Calculations on a neutral Ag-on-Ni antisite defect (site 3 of 3) in PtNi6AgAl8 (space group Cmmm, no. 65) (32 atoms per supercell) with HSE06 hybrid DFT yield a density of states within about 0.4 eV of the Fermi level of 0.255 states/eV per atom.